- vanadium disilicide (VSi2) in P6222, migration of the C interstitial: RPBE on rescaled r2SCAN geometries (remark: not checked against measurements; reaching this path from the most stable site may cost more) classical energy barrier to three-dimensional migration (no ZPE) 1.15 eV, energy barrier to diffusion in 3D with zero-point vibrational energy from r2SCAN 1.13 eV
- amorphous Ga-Zn oxide (Ga:Zn = 2:1), Ga atom (neighbours O at 1.84, 1.87 and 1.87 Å; H at 1.56 Å; nearest metal Zn at 3.08 Å; 1.56 Å from the defect) at an O vacancy holding one H (charge +1; as H on metal; the missing O was bonded to 2 Ga and 1 Zn; nearest metals Ga at 1.8 Å, Zn at 2.1 Å, Ga at 2.7 Å, Ga at 3.6 Å and Ga at 3.6 Å): r²SCAN (remark: such values missed their lab check; a learned potential made the glass) ⁷¹Ga quadrupolar coupling constant C_Q -19.6 MHz, electric field gradient asymmetry parameter 0.26
- amorphous In-Ga-Zn oxide (In:Ga:Zn = 2:1:2), Ga atom (bonded to 4 O; to 5 O without the defect; 2.14 Å from the defect) at an O vacancy (charge 0; the missing O was bonded to 2 In and 1 Ga; nearest metals In at 1.5 Å, In at 2.0 Å, Ga at 2.1 Å, Ga at 3.2 Å and Zn at 3.4 Å): LAK on r2SCAN geometries (remark: such values missed their lab check; a learned potential made the glass) ⁷¹Ga quadrupolar coupling constant C_Q 18.9 MHz
- monoclinic zirconia in P21/c, Sc_Zr-Ge_Zr, charge 0, spin 1/2, about C1 symmetry, nucleus: Zr with 7 O at 2.04 to 2.29 Å, 6.73 Å from the atom with the most spin: HSE06 (remark: a lower, rearranged state exists) CQ(⁹¹Zr) -24.6 MHz, asymmetry parameter η 0.11, Voronoi spin population of the atom 0.000 electrons